Simulation summary

FePtNi4 (P3m1), -1% biaxial strain in the (0001) plane; PET-OMat-S (machine-learned potential); strain energy: 3.031 meV/atom; mean in-plane stress (negative in compression): -4.138 GPa
NbSiC2 (P3m1), (0001) in-plane biaxial strain of -2%; DFT-PBE; strain energy: 13.25 meV/atom; mean in-plane stress (negative in compression): -8.252 GPa
ZrTiO4 (Cmmm), +1.5% uniaxial strain along [001]; rigid-ion Morse (force field); strain energy: 2.698 meV/atom; σ (uniaxial, tension positive): 4.944 GPa
ZrHf3Se8 (C2/m), (100) in-plane biaxial strain of +1%; PET-OMat-S+D3(BJ) (machine-learned potential); strain energy: 2.074 meV/atom; mean in-plane stress (negative in compression): 1.349 GPa
AlCaLiP2 (Pmmm), (001) biaxial strain, ε∥ = -2.25%, ε⊥ = 0; DFT (LDA) (remark: doubtful); strain energy: 8.913 meV/atom
Ge2SnSiO8 (Pm), +1% biaxial strain in the (001) plane, other dimensions held; rigid-ion Morse (force field); strain energy: 3.723 meV/atom; mean in-plane stress (negative in compression): 6.004 GPa
β-Si3N4, (10-10) in-plane biaxial strain of +2%; DFT-PBE (remark: doubtful); strain energy: 11.83 meV/atom
wurtzite InSb (P63mc), +1.5% uniaxial strain along [1-100]; PET-OMAD-S (machine-learned potential); strain energy: 1.269 meV/atom; σ (uniaxial, tension positive): 0.773 GPa
ZrMg4N4 (P-43m), (001) in-plane biaxial strain of +1%; PET-OMAD-S (machine-learned potential); strain energy: 2.119 meV/atom; mean in-plane stress (negative in compression): 2.544 GPa
Li2GeMoO6 (R-3), +3% shear strain between [11-20] and [1-100]; optB88-vdW; strain energy: 3.071 meV/atom; shearing stress: 3.319 GPa
Y2Sc2InN5 (I4/mmm), -2.4% biaxial strain in the (001) plane, other dimensions held; PET-OMAD-S (machine-learned potential); strain energy: 20.45 meV/atom; mean in-plane stress (negative in compression): -11.49 GPa
AlGaNP (Pmc2_1), (001) in-plane biaxial strain of +0.75%; DFT-PBEsol; strain energy: 1.269 meV/atom; mean in-plane stress (negative in compression): 1.850 GPa
marcasite-type FeSe2, (010) in-plane biaxial strain of -1%; DFT-PBE; strain energy: 3.351 meV/atom; mean in-plane stress (negative in compression): -3.116 GPa
ReO3-type WO3, ε_[001] = -1%, uniaxial; rev-vdW-DF2; strain energy: 2.775 meV/atom; σ (uniaxial, tension positive): -6.584 GPa
TiO2(B) (C2/m), -3% biaxial strain in the (001) plane, other dimensions held; SevenNet-0 (machine-learned potential); strain energy: 29.88 meV/atom; mean in-plane stress (negative in compression): -13.91 GPa
WTiO5 (Amm2), ε_[001] = +3%, uniaxial; PET-OMat-S (machine-learned potential); strain energy: 8.034 meV/atom; σ (uniaxial, tension positive): 6.233 GPa
Sn4InPdY2 (P4/mmm), ε_[110] = -3%, uniaxial; PET-OMat-S (machine-learned potential); strain energy: 5.467 meV/atom; σ (uniaxial, tension positive): -2.511 GPa
AlGaAs2 (Cm), (100) in-plane biaxial strain of +1.6%; PET-MAD-S 1.6 (machine-learned potential); strain energy: 5.688 meV/atom; mean in-plane stress (negative in compression): 2.419 GPa
WMoSi4 (C2/m), -3% biaxial strain in the (001) plane; PET-MAD-S 1.6 (machine-learned potential); strain energy: 37.88 meV/atom; mean in-plane stress (negative in compression): -16.15 GPa
K2TaNbO6 (P4/mmm), +3.6% shear strain between [001] and [100]; DFT-PBE (remark: doubtful: it includes the strain energy of another functional's geometry); strain energy: 5.453 meV/atom
Bi2AuAgK4 (C2/m), (100) in-plane biaxial strain of -1%; SevenNet-0 (machine-learned potential); strain energy: 0.506 meV/atom; mean in-plane stress (negative in compression): -0.229 GPa
Ba2TiSnO6 (P4/mmm), -0.8% biaxial strain in the (100) plane; DFT-PBE; strain energy: 1.818 meV/atom; mean in-plane stress (negative in compression): -2.425 GPa
Ca2K3SbO6 (Fddd), +2.25% [001]/[010] shear strain; PET-OMat-S (machine-learned potential); strain energy: 1.062 meV/atom; shearing stress: 0.964 GPa
MoSeTe, two-dimensional (2D) nanosheet, uniaxial ΔL/L0 = +1.5% along the in-plane direction orthogonal to a shortest lattice vector; Stillinger-Weber (force field); strain energy: 2.105 meV/atom; uniaxial stress (tension positive): 1.312 N/m
In4TeSe2S (Fmm2), (001) biaxial strain, ε∥ = -4.5%, ε⊥ = 0; DFT (LDA); strain energy: 34.17 meV/atom; mean in-plane stress (negative in compression): -5.252 GPa
GeCSi6 (R3), -3% biaxial strain in the (0001) plane; DFT-r2SCAN (remark: doubtful); strain energy: 19.36 meV/atom
Rb2PtS2 (Immm), +1.5% biaxial strain in the (001) plane; PET-OMAD-S (machine-learned potential); strain energy: 3.552 meV/atom; mean in-plane stress (negative in compression): 1.443 GPa
WCoP (Pnma), +1.8% [001]/[100] shear strain; DFT-PBEsol; strain energy: 1.693 meV/atom; shearing stress: 2.533 GPa
Hg3CdTe4 (P-4m2), +3% [100]/[001] shear strain; DFT-PBEsol; strain energy: 1.690 meV/atom; shearing stress: 0.566 GPa
Au2Pb (Fd-3m), +2.4% biaxial strain in the (110) plane; DFT-r2SCAN (remark: doubtful); strain energy: 7.950 meV/atom
MoWS2Se2 (P3m1), (0001) biaxial strain, ε∥ = +4.5%, ε⊥ = 0; GFN1-xTB (tight binding); strain energy: 41.82 meV/atom; mean in-plane stress (negative in compression): 7.554 GPa
MoNbTiSi6 (P2), (001) biaxial strain, ε∥ = +2.25%, ε⊥ = 0; MACE-MPA-0 (machine-learned potential); strain energy: 23.62 meV/atom; mean in-plane stress (negative in compression): 11.11 GPa